First-principles data

P63mc 4H-SiC with 2.78% V occupancy of the C sublattice (1.3×10²¹ cm⁻³), periodic array of neutral dopants, site beside 4 Si (hexagonal), at the undoped r2SCAN lattice, site symmetry m, no spin-orbit coupling / HSE06 on r²SCAN geometries (remark: not checked against measurements; another form is close in energy, and other methods may prefer it) / calculated mean energy of the lowest majority-spin V d level in the gap (above the valence band edge) 0.39 eV / calculated bottom of the lowest majority-spin V d level in the gap (above the valence band edge) 0.22 eV / calculated top of the lowest majority-spin V d level in the gap (above the valence band edge) 0.55 eV / filling of the lowest majority-spin V d level in the gap 100 % / share on V of the lowest majority-spin V d level in the gap 49 %